Simulation summary

formula; system; functional; remark; binding energy for V_Hf^{-4} + V_O^{0} ⇌ (V_Hf–V_O)^{-4} (positive = bound) [eV]
baddeleyite-type hafnium dioxide; oxygen–hafnium divacancy (V_O–V_Hf); r²SCAN; "v_Hf–v_O(-4) may not be converged; v_Hf(-4) may not be converged"; 0.35